DFT results

At the LAK ΔSCF on r2SCAN geometries level, an O atom (neighbours Zn at 1.97 Å (which has 3 O), Zn at 2.00 Å (4 O), Zn at 2.00 Å (5 O), In at 2.29 Å (5 O); 2.99 Å from the defect) at an O vacancy holding one H (charge +1; as H on metal; the missing O was bonded to 1 In, 1 Ga and 1 Zn; nearest metals Ga at 1.8 Å, Zn at 1.9 Å, In at 2.2 Å, In at 3.5 Å and Ga at 3.5 Å) in amorphous 2:1:2 indium-gallium-zinc oxide (remark: not checked against measurements; a learned potential made the glass; without the cell's charged background, about 0.2 eV higher per unit of positive charge) shows an O 1s XPS binding energy shift vs. the mean over O atoms in the defect-free film of -0.08 eV.
At the r2SCAN ΔSCF level, an O atom (neighbours In at 2.07 Å (which has 6 O), In at 2.09 Å (5 O), In at 2.11 Å (5 O); 2.71 Å from the defect) at interstitial H (charge -1; as H on metal; nearest metals In at 2.0 Å, In at 2.0 Å, In at 2.6 Å, In at 2.8 Å and In at 3.4 Å) in amorphous In2O3 (remark: not checked against measurements; a learned potential made the glass; usually not the lowest form at this charge; without the cell's charged background, about 0.2 eV higher per unit of positive charge) shows an O 1s XPS binding energy shift vs. the mean over O atoms in the defect-free film of -0.85 eV.
According to HSE06 ΔSCF on r2SCAN+rVV10 geometries, a surface O atom (bonded to H and 2 La; accepting an H bond from O; level with the surface's top heavy atom) of hydroxylated (0001) surface of hexagonal La2O3 with 10.0 OH groups per nm² (remark: its lab check passed, but had no case like this; one of several forms of this termination; the surface is metastable, as it has a lower form; the substrate's O line converged slowly; a little less sure, as it converged slowly) has an E_B(O 1s) − E_B(substrate O 1s) of 2.12 eV.
According to r2SCAN ΔSCF, a random atom in InGaZnO4 (amorphous, low density, 5.24 g/cm³) (defect-free) (remark: not checked against measurements; a learned potential made the glass) has a ΔE_B(O 1s) averaged over the 4 sites with a first coordination shell of 1 Ga and 2 Zn, measured from the mean O value in the film without defects of -0.05 eV, a ΔE_B(O 1s) averaged over the 3 sites with a first coordination shell of 2 In and 1 Ga, measured from the mean O value in the film without defects of -0.07 eV, a ΔE_B(O 1s) averaged over the 7 sites with a first coordination shell of 2 In and 2 Zn, measured from the mean O value in the film without defects of -0.23 eV, a ΔE_B(O 1s) averaged over the 6 sites with a first coordination shell of 1 In and 2 Ga, measured from the mean O value in the film without defects of 0.29 eV, a mean O 1s core-level binding-energy shift over the 13 sites bonded to 1 In, 1 Ga and 1 Zn (relative to the O mean in the defect-free film) of -0.14 eV and a mean O 1s core-level binding-energy shift over the 3 sites bonded to 1 In, 1 Ga and 2 Zn (relative to the O mean in the defect-free film) of 0.19 eV.
At the HSE06 ΔSCF on r2SCAN geometries level, a hydroxyl's O at an O vacancy holding two H (charge +2) in amorphous 5:1:3 indium-gallium-zinc oxide (remark: a learned potential made the glass; without the cell's charged background, about 0.2 eV higher per unit of positive charge; some sites include a lasting rearrangement of the glass) shows a mean O 1s core-level binding-energy shift over 4 sites (relative to the O mean in the defect-free film) of 1.44 eV, a minimum ΔE_B(O 1s) over 4 sites, referenced to the mean for O in the defect-free film of 0.98 eV and an O 1s binding energy minus its mean over O atoms in the defect-free film, highest of 4 sites of 1.68 eV.
At the PBEsol ΔSCF on r2SCAN geometries level, a complex of a magnesium dopant on a zirconium site and a carbon dopant on an oxygen site in monoclinic ZrO2 (charge +2, on the O site with 3 Zr at 2.05 to 2.16 Å, atom: O with 1 C at 1.31 Å, 1 Mg at 2.22 Å and 2 Zr at 2.47 to 2.65 Å, 1.3 Å from the defect) (remark: such values missed their lab check) shows an O 1s BE shift referenced to the same crystallographic site in the pristine host of 2.63 eV and an O 1s XPS chemical shift vs. the mean of all oxygen sites in the defect-free crystal of 2.41 eV.
According to PBEsol ΔSCF on r2SCAN+rVV10 geometries, an O atom (in Cl3H2HfO3Zr; bonded to H, Zr and Hf) of the adsorbed product of the step Zr-O-H* + HfCl4 → Zr-O-HfCl3* + HCl (earlier: ZrCl4 binds at O-H and loses Cl as HCl, then H2O replaces the grafted group's Cl with OH, releasing HCl (three times)) on α-cristobalite SiO2(101) with 4.9 single silanols per nm² (coverage 0.61 per nm²) (remark: not checked against measurements; the product may have lower forms) has an O 1s binding energy shift relative to O bonded to 2 H in gas-phase H2O of -1.45 eV.
According to PBEsol ΔSCF on r2SCAN+rVV10 geometries, an O atom (in OH; bonded to H, and to Si of the surface; accepting an H bond from O) of reacted H2O2 (split into 2 × OH (on Si)) on Si(100)-(2×1), with one OH and one H on each dimer, and every OH on the same side of the row (coverage 0.85 per nm²) (remark: not checked against measurements; other products may be lower) has an O 1s core-electron binding energy shift (ΔCEBE) from the O with bonded neighbours H and O in H2O2 vapour of -3.73 eV.
According to r2SCAN ΔSCF on HSE06 geometries, an O atom (bonded to 1 Si at 1.62 Å and 2 Hf at 2.20 to 2.22 Å; 2.5 Å from the defect's centre; 0.2 Å into the amorphous HfO2 from the interface) at an O vacancy with added F (charge -1; 1.6 Å into the amorphous HfO2 from the interface) in a stack of a-HfO2/a-SiO2 stack (remark: atoms' shifts narrowly missed their lab check; one small model of the interface; includes a wider rearrangement of the stack; atoms move off their sites) has an O 1s CLS vs. the same atom with the defect absent of -2.00 eV.
At the LAK ΔSCF on r2SCAN geometries level, an O atom (neighbours Ga at 1.85 Å (which has 4 O), In at 2.03 Å (5 O), In at 2.08 Å (5 O); 3.81 Å from the defect) at interstitial H (charge -1; as H on metal; nearest metals Zn at 1.7 Å, In at 1.9 Å, Ga at 2.4 Å, Zn at 3.2 Å and In at 3.3 Å) in amorphous 3:1:2 indium-gallium-zinc oxide (remark: not checked against measurements; a learned potential made the glass; usually not the lowest form at this charge; without the cell's charged background, about 0.2 eV higher per unit of positive charge) shows an O 1s XPS binding energy shift vs. the mean over O atoms in the defect-free film of 0.14 eV.
At the r2SCAN ΔSCF on HSE06 geometries level, an O atom (bonded to 2 Si at 1.59 to 1.62 Å with an angle of 128°; 2.4 Å into the amorphous SiO2 from the Si/SiO2 interface at the channel's upper face) in a stack of Al2O3/SiO2 bilayer on (001) silicon (remark: atoms' shifts narrowly missed their lab check; one small model of the interface) shows an O 1s binding energy shift with respect to the average peak position within the amorphous SiO2 on the upper surface of the channel of -0.22 eV.
According to PBEsol ΔSCF on HSE06 geometries, an O atom (bonded to 1 Al at 1.84 Å and 2 Ga at 1.84 to 1.94 Å; 0.5 Å into the amorphous Al2O3 from the interface) in a stack of amorphous Al2O3 on amorphous InGa3Zn2O8 (remark: atoms' shifts narrowly missed their lab check; one small model of the interface; includes this model's interface dipole) has an E_B − ⟨E_B⟩ for O 1s (average taken inside the amorphous InGa3Zn2O8) of 0.22 eV, an initial-state contribution to the O 1s core-level shift relative to the mean line inside the amorphous InGa3Zn2O8 of -0.27 eV and an electronic relaxation contribution to the O 1s BE shift from the average over interior oxygen atoms of the amorphous InGa3Zn2O8 of 0.49 eV.
According to r2SCAN ΔSCF on r2SCAN+rVV10 geometries, an O atom (in O2; bonded to O, and to As of the surface) of reacted O3 (split into O2 (on As and Ga) and O (on Ga)) on bare GaAs(110) (coverage 0.74 per nm²) (remark: not checked against measurements; other products may be lower; less sure, as electrons probably drifted into a level that the hole pulls down) has an O 1s core-level shift with respect to O bound to another O in gaseous O3 of -5.20 eV and a core-hole relaxation part of ΔE_B(O 1s) w.r.t. O bound to a neighbouring O in gas-phase O3 of -4.14 eV.
At the HSE06 ΔSCF on r2SCAN+rVV10 geometries level, an O atom (in CH4AlO; bonded to H and Al; accepting an H bond from O) of the adsorbed product of the step O-AlMe2* + H2O → O-AlMe(OH)* + CH4 (earlier: AlMe3 monomer binds at O-H and loses Me as CH4) on hydroxylated α-Al2O3(0001) slab carrying 15.3 bridging OH groups per square nanometer of surface (coverage = 0.73/nm2) (remark: not checked against measurements; the product may have lower forms) shows an O 1s binding energy shift relative to O bonded to 2 H in gas-phase H2O of -4.73 eV.
According to LAK ΔSCF on r2SCAN geometries, an O atom (neighbours In at 2.04 Å (which has 5 O), In at 2.07 Å (4 O), In at 2.25 Å (4 O); 3.54 Å from the defect) at an O vacancy (charge 0; the missing O was bonded to 2 In and 1 Ga; nearest metals In at 1.8 Å, In at 2.3 Å, Ga at 2.6 Å, Ga at 3.0 Å and Ga at 3.3 Å) in amorphous 3:2:1 indium-gallium-zinc oxide (remark: not checked against measurements; a learned potential made the glass; it may ionize in a larger cell) has an O 1s XPS binding energy shift vs. the mean over O atoms in the defect-free film of -0.55 eV.
According to r2SCAN ΔSCF, an O atom (bonded to 1 Al at 1.81 Å and 2 Ti at 1.88 to 1.97 Å; 3.0 Å from the defect's centre; 1.8 Å into the amorphous Al2O3 from the electrode's outer plane) at interstitial O (2.1 Å into the amorphous Al2O3 from the electrode's outer plane) in a stack of TiN(001)/amorphous Al2O3/TiN(001) with an excess of 5.2 O atoms nm⁻² (remark: atoms' shifts narrowly missed their lab check; one small model of the interface; the stack has a lower, rebuilt form; includes a wider rearrangement of the stack; atoms move off their sites; the shift's zero is unsure by a few tenths of an eV) has an O 1s core-level shift relative to the mean binding energy 3 to 5.5 Å from the metal in defect-free amorphous Al2O3 of -0.51 eV.
According to HSE06 ΔSCF on r2SCAN geometries, an O atom (neighbours Ga at 2.01 Å (which has 5 O), In at 2.18 Å (6 O), In at 2.18 Å (5 O), In at 2.19 Å (6 O); 3.07 Å from the defect) at an O vacancy (charge +2; the missing O was bonded to 3 In and 1 Ga; nearest metals Ga at 1.9 Å, In at 2.3 Å, In at 2.5 Å, In at 2.5 Å and In at 3.4 Å) in amorphous In-Ga oxide (In:Ga = 3:1) (remark: not checked against measurements; a learned potential made the glass; includes a lasting rearrangement of the glass; without the cell's charged background, about 0.2 eV higher per unit of positive charge) has an O 1s XPS binding energy shift vs. the mean over O atoms in the defect-free film of 0.16 eV.
At the LAK ΔSCF on r2SCAN geometries level, an O atom (neighbours Ga at 1.84 Å (which has 4 O), Ga at 1.85 Å (4 O), Ga at 2.15 Å (5 O)) in amorphous Ga-Zn oxide (Ga:Zn = 5:1) (defect-free, quenched sample 1) (remark: not checked against measurements; a learned potential made the glass) shows an O 1s XPS binding energy shift vs. the mean over O atoms in the defect-free film of -0.24 eV.
At the PBEsol ΔSCF on r2SCAN+rVV10 geometries level, an O atom (bonded to C, and to Mo of the surface) of intact adsorbed tricarbonyl(1,3-cyclohexadiene)ruthenium on pristine molybdenum (110) substrate (coverage = 0.89/nm2) (remark: not checked against measurements) shows a core-level O 1s binding-energy shift (relative to O bonded to C in gaseous Ru(chd)(CO)3, after adding the adsorbate-free surface's work function) of -3.57 eV.
At the r2SCAN ΔSCF on r2SCAN+rVV10 geometries level, an O atom (in C2H5O3Zn; bonded to H and O; accepting an H bond from O, donating an H bond to O) of the adsorbed product of the step O-ZnEt* + O3 → O-Zn(CH2CH2-OOOH)* (earlier: ZnEt2 binds at O-H and loses Et as C2H6) on hydroxylated wurtzite ZnO(0001) with a bridging OH density of 5.6 × 10¹⁴ cm⁻² (coverage = 0.92/nm2) (remark: not checked against measurements; the slab has an unscreened polarization field; the product may have lower forms; less sure, as electrons probably drifted into a level that the hole pulls down) shows an O 1s core-level shift with respect to O bound to another O in gaseous O3 of -5.84 eV and a core-hole relaxation part of ΔE_B(O 1s) w.r.t. O bound to a neighbouring O in gas-phase O3 of -2.34 eV.
According to r2SCAN ΔSCF on HSE06 geometries, an O atom (bonded to 1 Al at 1.78 Å, 1 Ga at 1.84 Å and 1 Zn at 2.03 Å; 3.4 Å from the defect's centre; 1.2 Å into the amorphous InGaZn4O7 from the interface) at an O vacancy with added NH (charge 0; at the interface) in a stack of a-Al2O3/a-InGaZn4O7 stack (remark: atoms' shifts narrowly missed their lab check; one small model of the interface; includes a wider rearrangement of the stack; atoms move off their sites) has an O 1s CLS vs. the same atom with the defect absent of -1.27 eV.
According to PBEsol ΔSCF on r2SCAN+rVV10 geometries, an O atom (in ClMoO2; bonded to Mo; accepting an H bond from O) of the adsorbed product of the step O-H* + MoO2Cl2 → O-MoO2Cl* + HCl on hydroxylated anatase TiO2(001), with 4.7 terminal OH per nm² (coverage 0.78 per nm²) (remark: not checked against measurements; the real surface's full reconstruction is left out; the product may have lower forms) has an O 1s core-level shift (CLS) from the line of O bound to Mo in gas-phase MoO2Cl2 of -1.45 eV.
At the LAK ΔSCF on r2SCAN geometries level, an O atom (neighbours Zn at 1.93 Å (which has 2 O), Zn at 2.05 Å (4 O), In at 2.14 Å (5 O), In at 2.15 Å (5 O); 3.14 Å from the defect) at an O vacancy (charge 0; the missing O was bonded to 1 In and 3 Zn; nearest metals Zn at 1.5 Å, Zn at 1.7 Å, Zn at 1.8 Å, In at 2.3 Å and Zn at 3.3 Å) in amorphous In-Ga-Zn oxide (In:Ga:Zn = 1:1:4) (remark: not checked against measurements; a learned potential made the glass) shows an O 1s XPS binding energy shift vs. the mean over O atoms in the defect-free film of 0.03 eV.
According to r2SCAN ΔSCF on HSE06 geometries, an O atom (bonded to 2 Si at 1.59 to 1.65 Å with an angle of 157°; 2.5 Å from the defect's centre; at the Si/SiO2 interface at the channel's upper face) at interstitial H (charge +1; 0.7 Å into the Si from the Si/SiO2 interface at the channel's upper face) in a stack of HfO2/SiO2 bilayer on (001) silicon (remark: atoms' shifts narrowly missed their lab check; one small model of the interface) has an O 1s CLS vs. the same atom with the defect absent of 0.79 eV.
At the r2SCAN ΔSCF level, an O atom (bonded to 2 Ta at 1.92 to 2.08 Å and 1 Ti at 2.59 Å; 2.4 Å into the amorphous Ta2O5 from the electrode's outer plane) in a stack of amorphous Ta2O5 between TiN(001) electrodes with 5.2 more O per nm² (remark: atoms' shifts narrowly missed their lab check; one small model of the interface; the shift's zero is unsure by a few tenths of an eV) shows a ΔBE(O 1s) vs. the mean in amorphous Ta2O5 at 3–5.5 Å from the metal of 0.16 eV.
According to PBEsol ΔSCF on HSE06 geometries, an added O atom (bonded to 1 H at 0.96 Å and 1 Si at 1.65 Å with an angle of 114°; 0.3 Å into the amorphous SiO2 from the interface) at a regular Si-Si bond with added H and OH (charge 0; 0.6 Å into the Si from the interface) in a stack of SiO2/Si(001) (model 2) (remark: atoms' shifts narrowly missed their lab check; one small model of the interface) has a core-level shift (CLS) of O 1s from its mean binding energy inside the pristine (defect-free) amorphous SiO2 of -0.68 eV, an O 1s initial-state shift with respect to the average binding energy in the interior of the amorphous SiO2 without the defect of 0.00 eV and a total minus initial-state O 1s BE shift, both measured from the mean line inside the amorphous SiO2 with the defect absent of -0.68 eV.
According to PBEsol ΔSCF on r2SCAN geometries, an O atom (bonded to 1 Ti at 1.97 Å and 3 Hf at 2.10 to 2.82 Å; 3.1 Å from the defect's centre; 2.1 Å into the monoclinic HfO2(010) from the electrode's outer plane) at an N vacancy (in the electrode's outer plane) in a stack of TiN(001)/m-HfO2(010)/TiN(001) stack with 3.7 extra O atoms per nm² (remark: atoms' shifts narrowly missed their lab check; one small model of the interface; the shift's zero is unsure by a few tenths of an eV) has an O 1s core-level shift relative to the mean binding energy 3 to 5.5 Å from the metal in defect-free monoclinic HfO2(010) of -0.36 eV, an O 1s core-level shift in the initial-state approximation, referenced to the average over sites 3–5.5 Å from the metal in defect-free m-HfO2(010) of 0.21 eV and a core-hole screening contribution to the O 1s BE shift, referenced to the average over sites 3–5.5 Å from the metal in defect-free m-HfO2(010) of -0.57 eV.
According to HSE06 ΔSCF on r2SCAN geometries, a tin dopant on an yttrium site in cubic Y2O3 (Ia-3, No. 206) (charge -1, on the Y site with 6 O at 2.28 Å, atom: O with 3 Y at 2.17 to 2.27 Å and 1 Sn at 2.55 Å, 2.5 Å from the defect) (remark: such values missed their lab check) has an O 1s binding energy shift with respect to the pristine bulk of -0.80 eV.
According to PBEsol ΔSCF on HSE06 geometries, an O atom (bonded to 2 Si at 1.65 to 1.66 Å with an angle of 139°; 2.6 Å from the defect's centre; 2.9 Å into the amorphous SiO2 from the Si0.75Ge0.25/SiO2 interface at the channel's upper face) at an O vacancy (charge 0; 2.2 Å into the amorphous SiO2 from the Si0.75Ge0.25/SiO2 interface at the channel's upper face) in a stack of HfO2/SiO2 on Si0.75Ge0.25(001) strained to Si (remark: atoms' shifts narrowly missed their lab check; one small model of the interface; the alloy is an ordered stand-in) has an O 1s core-electron binding energy (CEBE) minus its mean inside the amorphous SiO2 on the channel's top face without the defect of -0.37 eV, an initial-state part of the O 1s shift (relative to the mean line inside the amorphous SiO2 on the channel's upper face without the defect) of -0.13 eV and a final-state (screening) part of the O 1s shift (relative to the mean line inside the amorphous SiO2 on the channel's upper face without the defect) of -0.24 eV.
According to PBEsol ΔSCF on HSE06 geometries, an O atom (bonded to 1 Al at 1.76 Å, 1 Ga at 1.99 Å and 1 In at 2.26 Å; 2.7 Å from the defect's centre; 0.6 Å into the amorphous In3GaZn2O8 from the interface) at an O vacancy (charge 0; 2.8 Å into the amorphous In3GaZn2O8 from the interface) in a stack of a-Al2O3/a-In3GaZn2O8 stack (remark: atoms' shifts narrowly missed their lab check; one small model of the interface; includes a wider rearrangement of the stack; not converged with the cell's size) has an O 1s CLS vs. the same atom with the defect absent of -0.14 eV and an initial-state O 1s binding energy shift relative to the same atom in the defect-free structure of 0.12 eV.
At the r2SCAN ΔSCF on HSE06 geometries level, an O atom (bonded to 2 Si at 1.62 Å with an angle of 166°; 2.3 Å from the defect's centre; 1.8 Å into the amorphous SiO2 from the interface at the C face (000-1) of 4H-SiC) at interstitial H (charge 0; spin moment 1 μB; 0.3 Å into the amorphous SiO2 from the interface at the C face (000-1) of 4H-SiC) in a stack of SiO2 on the polar faces of 4H-SiC (remark: atoms' shifts narrowly missed their lab check; one small model of the interface; the mean of any spin-split line) shows an O 1s CLS vs. the same atom with the defect absent of 0.02 eV.
According to r2SCAN ΔSCF on r2SCAN+rVV10 geometries, an O atom (in OH; bonded to H, and to Si of the surface; accepting an H bond from O) of reacted H2O2 (split into 2 × OH (on Si)) on bare NiSi(010), in the setting Pnma, whose b is the shortest axis (coverage 0.89 per nm²) (remark: not checked against measurements; the thin slab distorts; the surface is metastable, as it has a lower form; other products may be lower) has an O 1s core-level shift relative to O bonded to H and O in gas-phase H2O2 (adsorbate-free surface's work function added) of -4.12 eV, an initial-state part of the O 1s shift (relative to O bonded to H and O in gaseous H2O2, after adding the adsorbate-free surface's work function) of -0.66 eV and a final-state (screening) part of the O 1s shift (relative to O bonded to H and O in gaseous H2O2, after adding the adsorbate-free surface's work function) of -3.46 eV.